First-principles data

compound & symmetry & system & functional & computed widest gap near the Fermi level [eV] & computed gap between filled and empty levels [eV] \\
\hline
Sn3Ge2Si7 & Pm, monoclinic & Al_{Ge} center (next to 2 Si and 2 Sn), 1 in 4 & HSE06 & 0.286 & 0.000 \\
BaSeS & Cmcm, orthorhombic & neutral V_{Ba} center, 30-atom cell & rVV10 & 0.723 & 0.000 \\